Calculated properties

1. interstitial O in amorphous InGaZnO4 (cooled at 270 K/ps), at a site where it rests at charge 0 as a peroxide ion, with O bonded to Ga at 2.05 Å, and O bonded to Zn at 1.98 Å, In at 2.28 Å, In at 2.29 Å: DD-PBE0 (remark: a learned potential made the glass; not checked against measurements, and a related check on crystals missed; a single hole may be bound too weakly; one site in one model; includes a lasting rearrangement of the glass; a lower form of another sort isn't counted) effective correlation energy U -0.70 eV